DFT results

Calculations on ordered InTe0.5Se0.25S0.25 (P3m1) with MACE-MPA-0+D3(BJ) (machine-learned potential) yield a G_H of 11.48 GPa, an aggregate Young's modulus Y (VRH) of 29.75 GPa, a second-order elastic constant C11 of 52.01 GPa, a second-order elastic constant C12 of 18.53 GPa, a second-order elastic constant C13 of 11.40 GPa and a second-order elastic constant C33 of 36.74 GPa. With DFT (PBEsol), we obtain for ScZnZr2 (Pmm2) (at 6 GPa) a lattice parameter a of 3.130 Å, a length of lattice vector b of 5.054 Å, a cell length c of 4.759 Å, a density ρ of 6.460 g/cm3, an average nearest-neighbor distance of 2.845 Å and an average of the 12 shortest interatomic distances from the Zn site of 3.037 Å.